Calculated properties

1. ScTaN2 [P63/mmc]: r²SCAN cell volume per atom 10.7 Å^3/atom
2. Nb9Ga4C8 [R-3m]: r²SCAN cell volume per atom 13.0 Å^3/atom